First-principles data

Calculations on tetragonal Ba4Pb2HfO8 (I4/mmm, No. 139) with PBEsol (remark: doubtful: the cell and its end members may not have kept one structure) yield a mixing enthalpy with respect to Fm-3m Ba6HfO8 and Fm-3m Pb6HfO8 of -22.11 meV/atom. Calculations on BaPb5HfO8 (Immm) with r²SCAN (remark: doubtful: the cell and its end members may not have kept one structure) yield a mixing enthalpy with respect to Fm-3m Ba6HfO8 and Fm-3m Pb6HfO8 of -6.341 meV/atom.